Simulation summary

Crystal, System, Method, Remark, Result
CH₂C(O)CHCHCHCH* → CHCHCHCHC(CH)O* + H* on Ir(211), -, harmonic transition-state theory on RPBE//rev-vdW-DF2, -, "log10(kf/s⁻¹) at 200 °C 5.9; log10(kf/s⁻¹) at 300 °C 7.2; log10(kf/s⁻¹) at 400 °C 8.1; log10(k_rev/s⁻¹) at 300 °C, per site at unit coverages 5.1"
cleavage of CH₃N(C)CHCHN(CH₂)CH₂* into CH₂N(CH₂)CHCH* and CH₃NC* on δ-Ni₂Si(100) terminated by Ni (axis convention b < a < c), -, harmonic transition-state theory on RPBE//rev-vdW-DF2, -, "log10(kf/s⁻¹) at 200 °C 0.7; log10(kf/s⁻¹) at 300 °C 2.9; log10(kf/s⁻¹) at 400 °C 4.5; log10(k_rev/s⁻¹) at 300 °C, per site at unit coverages -1.5"
formation of 2 carbon adatoms from surface-bound C2 on the cobalt/silicon-terminated (110) facet of CoSi₂, -, harmonic transition-state theory on optB88-vdW//rev-vdW-DF2, the same calculation in rev-vdW-DF2 missed its lab check on barriers; the surface itself rearranges, "log10(kf/s⁻¹) at 200 °C -3.1; log10(kf/s⁻¹) at 300 °C -0.3; log10(kf/s⁻¹) at 400 °C 1.7; log10(k_rev/s⁻¹) at 300 °C, per site at unit coverages 5.7"
the reaction Si2H6* → 2 SiH3* on Si-terminated tetragonal MoSi2(112) precovered with 16.9 Si per nm², 1.24 nm² cell, harmonic transition-state theory on optB88-vdW//rev-vdW-DF2, the same calculation in rev-vdW-DF2 missed its lab check on clean surfaces' barriers; the surface itself rearranges; the layer rearranges into a lower form than its reference; the layer has a lower arrangement that the search missed; counts from the reactant's rearranged layer, "log10(kf/s⁻¹) at 200 °C 2.6; log10(kf/s⁻¹) at 300 °C 4.2; log10(kf/s⁻¹) at 400 °C 5.3; log10(k_rev/s⁻¹) at 300 °C, per site at unit coverages -8.5"
reaction Ru(dmbd)(CO)3* → Ru(dmbd)(CO)2* + CO* on Ru(0001) precovered with 10.1 H per nm², "1.59 nm² cell, dmbd: 2,3-dimethylbutadiene", harmonic transition-state theory on rev-vdW-DF2, "this method missed its lab check on clean surfaces' barriers; the search may have missed a lower arrangement of the layer; may be too fast, as any rise to the separated fragments isn't counted", "log10(kf/s⁻¹) at 200 °C 11.1; log10(kf/s⁻¹) at 300 °C 11.5; log10(kf/s⁻¹) at 400 °C 11.8; log10 of the probability of reaction per impinging gas molecule at 300 °C, provided the layer does not block it 0.0"
N₂H₄* → NH₂NH* + H* on W(110), -, harmonic transition-state theory on RPBE//rev-vdW-DF2, -, "log10(kf/s⁻¹) at 200 °C 8.4; log10(kf/s⁻¹) at 300 °C 9.3; log10(kf/s⁻¹) at 400 °C 9.9; log10(k_rev/s⁻¹) at 300 °C, per site at unit coverages -2.1; log10 of the reactive sticking coefficient at 300 °C -0.1"
reaction Al(hfac)I* → AlI* + hfac* on Al-terminated θ-CuAl2(001), hfac: hexafluoroacetylacetonate, harmonic transition-state theory on r2SCAN+rVV10//rev-vdW-DF2, the same calculation in rev-vdW-DF2 missed its lab check on barriers; the saddle has no imaginary mode on a rigid slab, log10(kf/s⁻¹) at 200 °C 5.0; log10(kf/s⁻¹) at 300 °C 6.5; log10(kf/s⁻¹) at 400 °C 7.6
the reaction Rh(acac)(CO)2* → Rh(CO)2* + acac* on Rh(111), acac: acetylacetonate, harmonic transition-state theory on rev-vdW-DF2, "this method missed its lab check on barriers; the barrier may be too low, as DFT didn't follow the whole path; DFT didn't follow the whole path", "log10(kf/s⁻¹) at 200 °C 3.4; log10(kf/s⁻¹) at 300 °C 5.1; log10(kf/s⁻¹) at 400 °C 6.4; log10(k_rev/s⁻¹) at 300 °C, per site at unit coverages 7.4; log10 of the reactive sticking coefficient at 300 °C 0.0"